First-principles data

1. amorphous indium gallium zinc oxide with an atomic ratio of In:Ga:Zn = 2:3:1, O atom (bonded to 1 In, 1 Ga and 1 Zn; 3.49 Å from the defect) at interstitial H (charge -1; as H on metal; nearest metals Ga at 1.6 Å, Ga at 2.3 Å, Ga at 2.5 Å, Ga at 2.7 Å and Ga at 3.0 Å): LAK on r²SCAN geometries (remark: such values missed their lab check; a learned potential made the glass; usually not the lowest form at this charge) ¹⁷O quadrupole coupling constant (C_Q) 4.50 MHz
2. GaAlAs$_2$ in the P-4m2 structure with 1.56% substitution of As by C (3.4×10²⁰ cm⁻³), ordered-alloy model without spin-orbit coupling, periodic arrangement of neutral dopant atoms, undoped bulk r2SCAN cell dimensions: r²SCAN (remark: not checked against measurements) ΔE$_C$ on doping, lowest sublevel of the split edge -0.065 eV, spectral weight of the lowest level formed by splitting of the conduction band edge E$_c$ 33 %, energy of the second-lowest split conduction-band-edge level in the doped crystal relative to the undoped edge 0.024 eV, spectral weight carried by the second-lowest level arising from the conduction-band-edge splitting 50 %, shift ΔE of the third-lowest CBM-derived level upon doping 0.075 eV, third-lowest split CB-edge level spectral weight 16 %
3. clean Ta-terminated θ-TaN(0001), ordered monolayer of the phosphonic acid C10H6F17O3P (R-PO(OH)2 → RPO3H* + ½ H2, R = 1H,1H,2H,2H-perfluorodecyl), 3.84 molecules/nm², 2 per cell: rev-vdW-DF2 (remark: not checked against measurements; the uncoated surface has a lower, rebuilt form; a head's P has sunk onto the metal, so it's no plain phosphonate; a packing that reacted further is lower, so the layer may not last; a proton has passed between the heads, so the equation gives their average form) energy of reaction per attached molecule starting from the unfunctionalised substrate and the gas (negative if downhill) -4.03 eV, energy change per unit area on reaction of the gas with the uncoated surface (negative if energy is released) -15.5 eV/nm²
4. Ta self-diffusion along the Σ7 (321)[-111] symmetric tilt grain boundary in bcc Ta: RPBE (remark: the same calculation in r2SCAN missed its lab check) energy barrier for tantalum-vacancy migration parallel to [-111] 0.83 eV, energy barrier for tantalum-vacancy migration parallel to [1-45] 1.10 eV
5. zinc-blende indium monophosphide, silver substituting for indium (Ag$_{In}$), μ$_{tot}$(q = 0) = 2 μB, μ$_{tot}$(q = -1) = 1 μB: r²SCAN (remark: such energies were too low in their lab check) vertical emission energy for radiative capture of an electron by the defect in charge state 0 0.69 eV, vertical photoionisation energy for electron release from charge state -1 0.85 eV, vertical photoluminescence energy for hole capture at charge -1 0.18 eV, vertical absorption energy for exciting a valence band electron to the defect at charge 0 0.34 eV
6. zinc-blende gallium monophosphide, cadmium substituting for gallium complexed with oxygen substituting for phosphorus (Cd$_{Ga}$–O$_{P}$), charge -1, spin 1/2, about C3v symmetry, nucleus: P with 4 Ga at 2.36 to 2.40 Å, 2.4 Å from the atom with the most spin, mean of 6 alike: HSE (remark: this charge is never the stable one; probably depends on the cell's size) net spin within the atom's Voronoi cell 0.024 electrons, s-projected spin magnetization within the atom's PAW sphere 0.003 electrons, integrated p spin density inside the atomic PAW sphere 0.005 electrons, N$_d$↑ − N$_d$↓ in the atom's PAW sphere 0.002 electrons
7. cyclo[C(C(CH)(CH$_3$))CHCHC(CH$_3$)(O)CHCH]* + O* → cyclo[C(C(CH)(CH$_3$))CCHC(CH$_3$)(O)CHCH]* + OH* on Ru(10-11): harmonic transition-state theory on RPBE//rev-vdW-DF2 200 °C forward rate constant per site at unit coverages, log10(k/s⁻¹) -4.5, 300 °C forward rate constant per site at unit coverages, log10(k/s⁻¹) -1.4, 400 °C forward rate constant per site at unit coverages, log10(k/s⁻¹) 0.8
8. amorphous In-Ga-Zn oxide (In:Ga:Zn = 1:2:1), O atom (bonded to 1 In, 2 Ga and 1 Zn at 1.94 to 2.10 Å) (the higher in coupling of 2 such), defect-free, quenched sample 8: HSE06 on r²SCAN geometries (remark: such values missed their lab check; a learned potential made the glass; the sign means little, as η is near 1) ¹⁷O quadrupole coupling constant (C_Q) -2.04 MHz
9. amorphous oxide of Ga and Zn in the atomic ratio 1:1, O atom (bonded to 2 Ga and 2 Zn at 1.92 to 2.14 Å) (the lower in coupling of 2 such), quenched, defect-free, sample ID 4: HSE06 on r²SCAN geometries (remark: such values missed their lab check; a learned potential made the glass) ¹⁷O quadrupole coupling constant (C_Q) 1.70 MHz
10. 6-coordinate surface site on α-AlF$_3$(01-12), reaction Al* + 3 F* + H2O(g) → Al vacancy + AlF2(OH)(g) + HF(g) at a top Al atom (originally bonded to 6 F), in-plane supercell area: 1.92 nm2: HSE06-D3(BJ)//r²SCAN+rVV10 (remark: r2SCAN+rVV10 missed its lab check on which materials etch) ΔE$_{rxn}$ per atom removed (overall reaction) 5.73 eV
11. amorphous SiO$_2$ with a surface F coverage of 4.1 nm⁻², etch step (*O)3SiF + HF(g) → (*O)2SiF2 + *OH (HF breaking the Si-O back bond), at the Si atom initially bonded to one F (1.56 Å) and three O (1.61, 1.62, 1.64 Å), 1.64 Å bond cleaved, 1.45 nm² surface cell: RPBE//r²SCAN+rVV10 (remark: r2SCAN+rVV10 missed its lab check on barriers; one patch of a glass that a learned potential made; one site of one small amorphous model; the surface is metastable, as it has a lower form) activation barrier relative to the adsorbed reactants 1.21 eV, ΔE$_{TS}$ vs. isolated reactants 1.25 eV, reverse barrier height 2.48 eV, largest energy rise from any state to a later one on the reaction profile (overall barrier) 1.25 eV
12. Si$_3$H$_8$ adsorbed on the N(CH$_3$)$_2$-precovered Si-terminated TaSi$_2$(10-12) surface (3.9 N(CH$_3$)$_2$/nm²), periodic surface cell of 1.53 square nanometres: optB88-vdW//rev-vdW-DF2 (remark: the same calculation in rev-vdW-DF2 missed its lab check on clean surfaces; an adsorbed state may be short-lived; it may split as it lands) surface binding energy of the adsorbate, E$_b$ (negative if bound) -0.61 eV
13. polar o-Hf$_{0.5}$Zr$_{0.5}$O$_2$ with 12.5% of the cations replaced by Ho and 3.12% of the O sites left vacant as compensation, zero pressure, one Hf$_{14}$Zr$_{14}$Ho$_4$O$_{62}$ SQS: r²SCAN+rVV10 mean Z* of Ho 3.94 e, mean Z* of Hf 5.17 e, mean Z* of Zr 5.28 e, mean Z* of O -2.61 e
14. adsorbate-free Rh(111) surface, ordered monolayer of the thiol C12H23F3S (R-SH → RS* + ½ H2, R = 12,12,12-trifluorododecyl), 4.6 molecules/nm², 2 per cell: rev-vdW-DF2 (remark: this kind of calculation missed its lab check; such tilts were far too large) mean tilt angle θ of the tails relative to the surface normal 36 degrees
15. polar o-ZrO$_2$ with 6.25% of the cations replaced by Lu and 1.56% of the O sites left vacant as compensation, (001) film, 0% biaxial strain, Zr$_{30}$Lu$_2$O$_{63}$ SQS cell, homogeneous polarization switching via the tetragonal phase: r²SCAN (remark: the same calculation in r2SCAN+rVV10 missed its lab check; real films switch at far lower fields) intrinsic coercive field from the maximum slope of the switching path, forward 8.0 MV/cm, backward-switching intrinsic E$_c$, from the steepest gradient of the energy–polarization path 6.5 MV/cm
16. 2H-MoS2 (P63/mmc), Re on Mo's site next to interstitial H, 2H polytype, at the measured lattice, charge 0, Cs symmetry, local vibrational mode: the highest of 3, mainly a stretch of S-H: r²SCAN (remark: the neighbours' giving way would lower it by roughly 1%) ν$_{anh}$(0→1) of the uncoupled mode 2008 cm-1, anharmonic first-overtone frequency 3846 cm-1, anharmonic v = 0 → 1 transition wavenumber on deuteration (H → D) 1473 cm-1, anharmonicity-corrected H/D isotopic wavenumber ratio 1.363, percentage change in wavenumber from harmonic to anharmonic -7.8 %
17. bare MgO(100) surface, C atom (bonded to 3 H and C; one of 4 alike) of intact adsorbed Si(OEt)4, adsorbed at a surface density of 0.71 × 10¹⁴ per cm²: PBEsol ΔSCF on r²SCAN+rVV10 geometries (remark: not checked against measurements) C 1s chemical shift with respect to C bonded to 3 H and C in tetraethoxysilane vapor -0.81 eV
18. otherwise H-covered Si(110), band of the bend of SiH bonded to three Si (2 modes per cell) at the reacting site after the step Ge2H6(g) → Ge2H5* + H* (at two bonded surface atoms (bare Si and bare Si)), 1.3 nm² cell: GGA-PBEsol (remark: not checked against measurements; the product may have lower forms; rough, from few k-points) absolute IR intensity A per cell (E ∥ surface, both directions summed) 350 km/mol
19. monoclinic HfO2 (P21/c), In on Hf's site next to N on O's site, charge -1, spin 1/2, on the O site with 3 Hf at a mean 2.08 Å, about C1 symmetry, nucleus: Hf with 6 O at 2.04 to 2.25 Å and 1 N at 2.16 Å, 2.16 Å from the atom with the most spin: HSE (remark: this charge is never the stable one; the isotropic part lacks core polarization) isotropic component of the ¹⁷⁷Hf hyperfine tensor -23.2 MHz, axial part (A∥ − A$_{iso}$)/2 of the ¹⁷⁷Hf hyperfine tensor -0.63 MHz
20. polar orthorhombic (Pca21) HfO$_2$ with Y on 6.25% of the cation sites and Mo on 3.12% of the cation sites, at zero stress, single quasirandom Hf$_{29}$Y$_2$MoO$_{64}$ supercell without domain walls, tensor axes: 1 long axis, 3 along P (P = 0 in fluorite): HSE (remark: not checked against measurements) stiffness coefficient C44 93 GPa, stiffness coefficient C55 80 GPa, stiffness coefficient C66 123 GPa
21. amorphous Si$_{44}$O$_{66}$ (SiOₓ, x = 1.5), reaction Si-O + H2 → Si-H + H-O of one molecule with one Si-O bond, at one 1.66 Å bond picked for a low transition state, with the attacked Si bonded to 3 O and 1 Si, and the leaving O to 2 Si at an angle of 121° to the bond, in the product: r²SCAN+rVV10 (remark: the glass is a bond-switching model) attacked-Si Bader charge 2.76 e, Bader charge on the leaving O atom -1.46 e, Bader charge of the molecule's attacking hydrogen -0.65 e, q$_{Bader}$(transferred H) 0.66 e
22. an As dangling bond (backed by one Al, one Ga and one In) with Se in place of the As near the interface of Al2O3 on As-terminated In0.5Ga0.5As(001), 0.8 Å into the In0.5Ga0.5As from interface 2, the lower As-terminated (001) face of In0.5Ga0.5As against Al2O3: HISS (remark: one site in one model; shallow levels aren't counted) equilibrium defect charge state across the full band gap of In$_{0.5}$Ga$_{0.5}$As 0.00 e
23. reaction ZrCpCl3(g) + 7 SiH3Cl(g) → ZrSi2(s) + CpH(g) + 5 SiCl2(g) + 10 H2(g): optB88-vdW//rev-vdW-DF2 (remark: this method missed its lab check, putting depositions too far uphill) ΔE$_{rxn}$ (electronic) 7.95 eV, Gibbs reaction energy at 200 °C, all gases at 1 bar each 2.77 eV, Gibbs reaction energy at 300 °C, all gases at 1 bar each 1.80 eV, Gibbs reaction energy at 400 °C, all gases at 1 bar each 0.83 eV
24. initially clean Al(100) after adsorption of 12.6 I atoms per nm², removal of one surface atom as AlI2(g), in-plane supercell area: 1.27 nm2: rev-vdW-DF2//r²SCAN+rVV10 (remark: not checked against measurements; a lower structure may exist; a rebuilt layer, which a real surface needn't reach; an upper bound) energy of removal at the most favourable site found, using surface ligands where any are needed 1.53 eV